strontium calcium zirconium oxide SrCaZr2O6 (I-42m), uniaxial strain ε = -1% along [001] / GGA-PBEsol / elastic strain energy: 1.513 meV/atom / σ (uniaxial, tension positive): -3.481 GPa
MoWS3Te (P3m1), -1.5% equibiaxial strain in (0001) / PBE+D3(BJ) / unit-cell parameter a: 3.186 Å / cell length c: 12.53 Å / density: 7.594 g/cc / mean distance to the closest neighbouring atom: 2.454 Å / minimum first-shell coordination distance d_min of S: 2.397 Å / d_max from S to its first coordination shell: 2.409 Å
Sc3C2I (P-3m1) / r2SCAN meta-GGA / calculated VBM–CBM gap: 0.64 eV
scandium indium nitride Sc5InN6 (P-3m1) / GGA-PBEsol (remark: doubtful) / average high-frequency dielectric constant: 10.92 / directionally averaged long-wavelength refractive index: 3.304
TaNbO5 (Pmn21), +3% biaxial strain in the (001) plane / PET-OMat-S (machine-learned potential) / elastic strain energy: 16.70 meV/atom / mean in-plane normal stress in the tension-positive convention: 5.806 GPa
barium zirconium titanium oxide Ba2ZrTiO6 (P4/mmm), -1.6% equibiaxial strain in (110) / AM05 / calculated direct band gap: 2.272 eV
intermetallic PtMn (P4/mmm), [100], [001] shear strain component = +4.5% / GGA-PBEsol / density of states within about 0.4 eV of the Fermi energy: 0.527 states/eV per atom / highest spin magnetic moment among all atomic sites: 3.544 μB [expt.: unstrained PtMn (P4/mmm): ordered moment 4.3 μB (for Mn, neutron diffraction)]
LiMnSb2 (P4/nmm) / AM05 / net magnetic moment μ: 0.00 μB/atom